Compound & Case & Theory & Remark & Bond length S-Ge [Å] & Bond length S-Ti (to the adsorbate) [Å] \\
\hline
Ge(100)(2×1) with 0.5 ML SH and 0.5 ML H paired on each dimer, with SH confined to one side of the row & surface S atom (bonded to Ge, and to Ti of the adsorbate; 0.2 Å below the adsorbate-free surface's top heavy atom) beside the adsorbed product of the step S-H* + TiCl4 → S-TiCl3* + HCl, surface coverage 0.78 nm⁻² & r2SCAN+rVV10 & the product may have lower forms & 2.29 & 2.23 \\